1. Sc₂Rh₃Ga in P-3m1, trigonal: r2SCAN cell parameter a 4.430 Å, cell length c 10.85 Å
2. Rb₂AgCl₇ in C2/m, monoclinic, (010)-oriented surface, 10.3 Å film: PBEsol electron affinity χ 6.04 eV
3. InGaSbBi in I2₁2₁2₁, orthorhombic: LDA (remark: doubtful: it includes the strain energy of another functional's geometry) energy relative to the composition-weighted average of In₂SbBi and Ga₂SbBi in their I-42d forms 12.34 meV per atom
4. Au₂In₃Sb in P-4m2, tetragonal, lead on the indium site (Pb_In) (site 3 of 3), 16.7% Pb: HSE06 electronic DOS in a window of about ±0.4 eV centered on the Fermi energy 0.319 states/eV per atom